Computed values

Calculations on La1 Lu1 Si2 [Amm2, orthorhombic] with HSEsol yield a volume of 22.5 Å³ per atom.
With HSE06 hybrid DFT, we obtain for Pb3CdSe4 [Amm2] a theoretical smallest direct gap of 1.147 eV and a hole mass (harmonic mean over directions) of 0.193 m_e.
Calculations on Al2 Sr1 [P6/mmm, hexagonal] with PET-OMAD-S (machine-learned potential) (remark: doubtful: it relaxed to a cell whose proportions differ from the given one's by over 8%) yield an elastic constant C44 of 30.87 GPa, a Poisson's ratio (Hill average) of 0.203, a longitudinal speed of sound in a polycrystal of 4.712 km/s, a transverse speed of sound in a polycrystal of 2.877 km/s and an elastic Debye temperature of 317.1 K.
Calculations on Li2 Nb1 Te4 V1 [P-6m2, hexagonal] with HSE06 hybrid DFT (remark: doubtful: it includes the strain energy of another functional's geometry) yield a formation energy of -0.70 eV per atom.